r2SCAN+rVV10 gives Al/H co-substituted tetragonal HfO2 of space group P42/nmc, with Al on 3.12% of cation sites and H on 1.56% of anion sites (0 GPa, Hf31AlO63H quasirandom supercell, single configuration) (remark: not checked against measurements; the tetragonal cell is distorted, and is tetragonal only on average) a shortest pseudocubic lattice parameter of 5.041 Å, a second-longest pseudocubic lattice parameter of 5.064 Å and a largest of the three pseudocubic cell lengths of 5.196 Å.

r2SCAN+rVV10 predicts that the antipolar Pbca phase of ZrO2 with Y and V substituted on 6.25% and 6.25% of the cation sites, respectively (0 GPa, Zr28Y2V2O64 quasirandom supercell, single configuration) (remark: not checked against measurements) has a shortest pseudocubic lattice parameter of 5.025 Å, a second-longest pseudocubic lattice parameter of 5.082 Å and a largest of the three pseudocubic cell lengths of 5.249 Å.

DFT (r2SCAN) predicts that vacancy-compensated Y-doped Pca2₁ HfO2, Y on 6.25% of cation sites and vacancies on 1.56% of O sites (epitaxially strained to the (001) plane of the polar phase at 0% biaxial strain, in its own lowest-energy orientation, single Hf30Y2O63 SQS) (remark: not checked against measurements) has a shortest pseudocubic lattice parameter of 5.046 Å, a second-longest pseudocubic lattice parameter of 5.089 Å and a largest of the three pseudocubic cell lengths of 5.261 Å.

DFT (PBEsol) predicts that barium-doped ZrO2, antipolar orthorhombic phase (Pbca), 6.25% of cation sites doped, 3.12% of oxygen sites vacant as compensation (epitaxially strained to the (111) plane of the polar phase at +2% biaxial strain, in its own lowest-energy orientation, single Zr30Ba2O62 SQS) (remark: not checked against measurements) has a shortest pseudocubic lattice parameter of 5.067 Å, a second-longest pseudocubic lattice parameter of 5.179 Å and a largest of the three pseudocubic cell lengths of 5.336 Å.

DFT (PBEsol) gives europium-doped HfO2, antipolar orthorhombic phase (Pbca), 6.25% of cation sites doped, 1.56% of oxygen sites vacant as compensation (0 GPa, Hf30Eu2O63 quasirandom supercell, single configuration) (remark: not checked against measurements) a shortest pseudocubic lattice parameter of 5.029 Å, a second-longest pseudocubic lattice parameter of 5.074 Å and a largest of the three pseudocubic cell lengths of 5.237 Å.

DFT (LDA) gives monoclinic (P21/c) ZrO2 with Al on 3.12% of the cation sites and V on 3.12% of the cation sites (stress-free, one quasi-random Zr30AlVO64 cell) (remark: not checked against measurements) a shortest pseudocubic lattice parameter of 5.068 Å, a second-longest pseudocubic lattice parameter of 5.139 Å and a largest of the three pseudocubic cell lengths of 5.249 Å.

hybrid DFT (HSE06) predicts that tetragonal (P42/nmc) HfO2 with Sc on 12.5% of the cation sites and Mo on 6.25% of the cation sites (stress-free, one quasi-random Hf26Sc4Mo2O64 cell) (remark: not checked against measurements; the tetragonal cell is distorted, and is tetragonal only on average) has a shortest pseudocubic lattice parameter of 5.056 Å, a second-longest pseudocubic lattice parameter of 5.078 Å and a largest of the three pseudocubic cell lengths of 5.176 Å.

r2SCAN+rVV10 predicts that polar Pca2₁ HfO2 with cation-site fractions of 6.25% La and 6.25% Nb (epitaxially strained to the (001) plane of the polar phase at -2% biaxial strain, in its own lowest-energy orientation, single Hf28La2Nb2O64 SQS) (remark: not checked against measurements) has a shortest pseudocubic lattice parameter of 4.957 Å, a second-longest pseudocubic lattice parameter of 5.152 Å and a largest of the three pseudocubic cell lengths of 5.277 Å.

DFT (LDA) gives vacancy-compensated Gd-doped Pca2₁ HfO2, Gd on 12.5% of cation sites and vacancies on 3.12% of O sites (epitaxially strained to the (001) plane of the polar phase at +2% biaxial strain, in its own lowest-energy orientation, single Hf28Gd4O62 SQS) (remark: not checked against measurements) a shortest pseudocubic lattice parameter of 4.963 Å, a second-longest pseudocubic lattice parameter of 5.124 Å and a largest of the three pseudocubic cell lengths of 5.302 Å.

DFT (r2SCAN) predicts that barium and tungsten co-doped HfO2, monoclinic P21/c polymorph, 6.25% and 6.25% of cation sites respectively (0 GPa, Hf28Ba2W2O64 quasirandom supercell, single configuration) (remark: not checked against measurements) has a shortest pseudocubic lattice parameter of 5.160 Å, a second-longest pseudocubic lattice parameter of 5.195 Å and a largest of the three pseudocubic cell lengths of 5.424 Å.

DFT (LDA) gives non-polar orthorhombic (Pbcn) HfO2 with Mg on 6.25% of the cation sites and W on 6.25% of the cation sites (stress-free, one quasi-random Hf28Mg2W2O64 cell) (remark: not checked against measurements) a shortest pseudocubic lattice parameter of 4.854 Å, a second-longest pseudocubic lattice parameter of 5.133 Å and a largest of the three pseudocubic cell lengths of 5.635 Å.

DFT (PBEsol) gives antipolar orthorhombic (Pbca) HfO2 with Al on 9.38% of the cation sites and V on 9.38% of the cation sites (stress-free, one quasi-random Hf26Al3V3O64 cell) (remark: not checked against measurements) a shortest pseudocubic lattice parameter of 4.942 Å, a second-longest pseudocubic lattice parameter of 5.024 Å and a largest of the three pseudocubic cell lengths of 5.175 Å.